DFT results

At the DFT-LDA level, WAuSe₄ [No. 10] (at the lattice parameters of CrAuSe₄) shows a theoretical bandgap energy of 0.00 eV.
According to r²SCAN, BaIrAs₂ [No. 166] has an average DOS within approximately ±0.2 eV of the Fermi level of 0.455 states/eV per atom, a Fermi-surface average of vF of 4.768 10⁵ m/s, a direction-averaged ωp of 3.834 eV, a ħω_p,ab of 4.245 eV, a free-carrier plasma energy in the c direction of 2.837 eV and a direction-averaged ρλ of 18.36 10⁻¹⁶ Ω m².